DFT results

rubidium (No. 139) by PET-OMat-S (machine-learned potential) -> energy relative to bcc 0.00 meV per atom